First-principles data

Compound; Symmetry; System; Functional; Remark; Result
solid Cu(C4H2Cl6N3)2 (C4H2Cl6N3 has SMILES N=C(N=C([NH-])C(Cl)(Cl)Cl)C(Cl)(Cl)Cl); -; molecular crystal in the P-1 structure, primitive cell of 1 formula unit; rev-vdW-DF2; "this method missed its lab check on differences between like compounds; this functional's sublimation energies depend on the pseudopotentials"; "static sublimation energy (no vibrations) 175.6 kJ/mol; sublimation enthalpy at 298 K 171.3 kJ/mol; energy to separate the crystal into unrelaxed molecules 185.6 kJ/mol; energy change of a free molecule on relaxing from its shape in the crystal -10.0 kJ/mol"
WAl5; P6322; W interstitial; PBEsol; "the same calculation in r2SCAN missed its lab check on diffusion in compounds; its lowest form is W on Al's site plus Al interstitial; a lower path may exist; may depend on the cell's size"; saddle-point energy relative to the unreconstructed defect (along c) 0.34 eV
amorphous mixed oxide of indium, gallium and zinc in the atomic proportions 3:1:2; -; "Zn atom (bonded to 4 O; 3.88 Å from the defect) at an O vacancy (charge 0; the missing O was bonded to 1 In, 1 Ga and 2 Zn; nearest metals In at 1.4 Å, Zn at 1.8 Å, Zn at 2.6 Å, Ga at 3.0 Å and Ga at 3.6 Å)"; HSE06 on r²SCAN geometries; "such values missed their lab check; a learned potential made the glass"; quadrupole coupling C_Q of ⁶⁷Zn -14.4 MHz
O vacancy in a stack of orthorhombic Hf0.5Zr0.5O2 between TiN(111) electrodes; -; interface 2, 1.4 Å from the electrode's outermost plane, site bonded to 2 Hf and 3 Ti, 6.3×10¹³ /cm²; PBEsol; "one site in one model; the oxide holds a little charge at the Fermi level; only its sign was checked against measurements"; shift of the electron barrier (positive if the effective work function rises) 0.02 eV